Computed values

compound & system & functional & remark & lowest stable charge [e] \\
\hline
monoclinic HfO2 & Zr–S complex (Zr_Hf–S_O) & HSE06 hybrid DFT & shallow levels aren't counted & -1 \\